DFT results

Q: What does r2SCAN+U+rVV10 give for CrVI6 (C2/c, No. 15)?
A: The formation energy is -0.6 eV per atom.

Q: What does r2SCAN give for Mg7Zn2 (P-3m1)?
A: The formation energy is 0.0 eV per atom.

Task: estimate the r2SCAN result for Mg8PdAg2 (C2/m, No. 12).
Answer: formation energy -0.2 eV per atom

Task: estimate the r2SCAN result for Ti2FeCo3 (R-3m, No. 166).
Answer: formation energy -0.2 eV per atom

Task: estimate the r2SCAN result for Y5AgAu2 (I4/mcm, No. 140).
Answer: formation energy -0.5 eV per atom

Task: estimate the r2SCAN result for TlHgRhF6 (P312).
Answer: formation energy -1.8 eV per atom

Task: estimate the r2SCAN+rVV10 result for Cs2Ti2S9 (R3, No. 146).
Answer: formation energy -1.2 eV per atom

Q: What does r2SCAN+rVV10 give for CsHg2S2Cl (Pmmn, No. 59)?
A: The formation energy is -0.8 eV per atom.

Task: estimate the r2SCAN+U result for CuRhTeO6 (C2/c, No. 15).
Answer: formation energy -1.0 eV per atom

Task: estimate the r2SCAN result for ordered PdSn0.25Ge0.75 (Pm, No. 6).
Answer: formation energy -0.4 eV per atom

Task: estimate the r2SCAN result for Ra2MgF6 (I4/mmm, No. 139).
Answer: formation energy -4.0 eV per atom

Task: estimate the r2SCAN result for Zr3RuZn2 (P4/mmm, No. 123).
Answer: formation energy -0.4 eV per atom

Task: estimate the r2SCAN result for Ti2TaZn6 (P6/mmm, No. 191).
Answer: formation energy -0.2 eV per atom

Task: estimate the r2SCAN result for Cu3Mn3S8 (R-3m, No. 166).
Answer: formation energy -0.6 eV per atom

Task: estimate the r2SCAN+U+rVV10 result for KScCrCl6 (C2/c, No. 15).
Answer: formation energy -2.0 eV per atom

Task: estimate the r2SCAN result for Nb2Co3Ir (P63/mmc, No. 194).
Answer: formation energy -0.2 eV per atom

Q: What does r2SCAN give for CrMnP (Pnma, No. 62)?
A: The formation energy is -0.5 eV per atom.

Q: What does r2SCAN give for CsRb2MgF5 (Immm, No. 71)?
A: The formation energy is -3.2 eV per atom.

Task: estimate the r2SCAN result for SrPtZn (P-6m2).
Answer: formation energy -0.8 eV per atom

Q: What does r2SCAN+rVV10 give for C20H13I (R-3, No. 148)?
A: The formation energy is 0.1 eV per atom.

Task: estimate the r2SCAN result for Tl2Mo2O7 (P-1, No. 2).
Answer: formation energy -1.8 eV per atom

Task: estimate the r2SCAN+U result for MnSb2O6Te (C2/c, No. 15).
Answer: formation energy -1.4 eV per atom

Q: What does r2SCAN+rVV10 give for Cs3K2CuP2 (R-3m, No. 166)?
A: The formation energy is -0.4 eV per atom.

Task: estimate the r2SCAN result for Pt9ZnIn2 (P4/mmm, No. 123).
Answer: formation energy -0.4 eV per atom